Simulation summary

Task: estimate the r²SCAN result for the orthorhombic LaBiAl2O6 (001) surface in Cmc21.
Answer: surface energy 1.4 J/m2

Q: What does r²SCAN give for the cubic BaPdGe (410) surface in P213?
A: The surface energy is 0.9 J/m2.

Q: What does r²SCAN give for the (301) surface of BiZn2O2(PO4) in Pnma?
A: The surface energy is 0.8 J/m2.

Q: What does r²SCAN give for the (021) surface of Ba3Pt7Au8 in Cmmm?
A: The surface energy is 1.1 J/m2.